YInH₆ (R-3m) by HSE06 (remark: doubtful: it includes the strain energy of another functional's geometry) -> formation energy 0.12 eV atom⁻¹
Ca₄CoCuAg₂N₂ (I4/mmm) by PBEsol -> formation energy -0.46 eV atom⁻¹
CaCuGaAl2 (I4mm) by MS2 -> formation energy -0.37 eV atom⁻¹
BaRhAsO₆ (P312) by LDA (remark: doubtful: the cell isn't fully relaxed) -> formation energy -1.84 eV atom⁻¹
Ti₆CuRu₂Zn₃ (Cmmm) by rMS-RPBEl -> formation energy -0.38 eV atom⁻¹
Zn₄InHg₃Al₄ (I4mm) by optPBE-vdW -> formation energy 0.08 eV atom⁻¹
KZn₂InSe₄ (I222) by PET-OMat-S+D3(BJ) (machine-learned potential) -> formation energy -0.62 eV atom⁻¹
Li₂RhO₂F (P-3m1) by PBEsol -> formation energy -1.83 eV atom⁻¹
La2Sc4In3Ga3 (I4/mmm) by LDA (remark: doubtful: it includes the strain energy of another functional's geometry) -> formation energy -0.55 eV atom⁻¹
LaNi₂In₂B (P4/mmm) by r²SCAN -> formation energy -0.31 eV atom⁻¹
GeF₃ (Fm-3m) by RPA@r²SCAN -> formation energy -2.29 eV atom⁻¹
ordered Ga₂Te₁.₅S₀.₅Se (Cm) by HSE06 -> formation energy -0.54 eV atom⁻¹
Ca₄SOF₄ (C2/m) by PBEsol -> formation energy -3.32 eV atom⁻¹
InB₃N₃P (R3m) by PET-OMat-S (machine-learned potential) -> formation energy -0.17 eV atom⁻¹
TeCl (C2/m) by LDA -> formation energy -0.47 eV atom⁻¹
Sr₂CuAgF₈ (Fmmm) by HSE06 -> formation energy -2.82 eV atom⁻¹